LDA on r2SCAN+rVV10 geometries run on isolated HfO2(111) slab of 5 cation planes built from the cubic P-43m phase, surface loading of 4 H2O for every 44 Å² of each face (remark: the same calculation in r2SCAN+rVV10 missed its lab check; the film left that phase as it relaxed, and what it became depends on the search; the bare film was held to its symmetry) finished: E_ads per H2O on the clean slab (negative if exothermic) = -1.435 eV
r2SCAN+rVV10 run on isolated slab with 8 metal-atom layers built from bulk ferroelectric Pca21 Hf0.5Zr0.5O2 in the (101) orientation, polar axis c, Hf and Zr in alternate planes, at -1.5% biaxial strain, with 1 × (OH⁻ added on the positive face and H⁺ added on the negative face) per 36 Å² cell (remark: not checked against measurements; rough, as the bare film leaves this phase) finished: ΔE_rxn per pair of charges added to the faces (clean-slab reference, H2O consumed, exothermic if negative) = -3.541 eV
one-shot HSE06 on r2SCAN+rVV10 orbitals and geometries run on isolated slab with 8 metal-atom layers built from bulk ferroelectric Pca21 ZrO2 in the (011) orientation, polar along c, 1 O removed from each face per 38 Å² cell and 2 F added per O removed, polarity labels refer to the as-cut slab (remark: not checked against measurements; the film left that phase as it relaxed, and what it became depends on the search; rough, as the bare film leaves this phase) finished: E(products) − E(reactants) per O replaced by 2 F when the clean slab reacts with HF and liberates H2O = -2.035 eV
HSE06 on r2SCAN+rVV10 geometries run on isolated ZnO(0001) slab of 3 cation planes built from the P6_3mc wurtzite phase, 2 H⁺ on the negative surface balanced by as many OH⁻ on the positive surface, adsorbed in a 36 Å² (2×2) cell (remark: not checked against measurements; rough, as the bare film leaves this phase) finished: ΔE_rxn per pair of charges added to the faces (clean-slab reference, H2O consumed, exothermic if negative) = -1.060 eV
LDA on r2SCAN+rVV10 geometries run on isolated GaN(0001) slab of 2 cation planes built from the P6_3mc wurtzite phase, 2 by 2 cell, the positive face taking up 3 F⁻ and the negative face the same number of H⁺ for every 35 Å² (remark: not checked against measurements; rough, as the bare film leaves this phase) finished: ΔE_rxn per pair of charges added to the faces (clean-slab reference, HF consumed, exothermic if negative) = -1.888 eV